Simulation summary

## Ho2CuSb4 (space group P42/nmc)
r2SCAN+rVV10 results
remark: 4f moments left out
net moment: 0.00 μB/atom